## amorphous SiO2 with 4.1 OH per nm², AsH3 adsorbed, 1.45 nm² cell
r2SCAN+rVV10 results
remark: one patch of a glass that a learned potential made; the slab has a lower form
shortest As–H distance between the molecule and the surface (As in the molecule, H in the surface): 2.42 angstrom
total Bader charge of the adsorbed molecule: 0.06 e

## amorphous Si2N2O with 1.7 NH2, 3.4 OH and 3.4 NH per nm², AsH3 adsorbed, 1.18 nm² cell
r2SCAN+rVV10 results
remark: one patch of a glass that a learned potential made; the slab has a lower form
shortest As–H distance between the molecule and the surface (As in the molecule, H in the surface): 2.88 angstrom
total Bader charge of the adsorbed molecule: 0.02 e